First-principles data

Al3SbP2 [Cc], neutral missing P atom (v_P) (site 2 of 2), 36-atom host supercell by PBE (remark: doubtful: the moment doesn't fit the electron count, so bands are partly filled on this k-mesh) -> M_tot per cell 0.539 μB, maximum site-projected spin moment 0.039 μB
BiSbSe3 (100) [Pnma], t_film = 17.4 Å by WC (remark: doubtful: it includes the strain energy of another functional's geometry) -> surface energy γ 0.18 J m⁻²
RuNiGeSi (001) [P21], t_film = 14.1 Å by PBEsol -> surface energy γ 1.90 J m⁻²
D022 NbPd3 [I4/mmm], (100) surface, 5.9 Å film by SevenNet-0 (machine-learned potential) -> surface energy γ 1.55 J m⁻²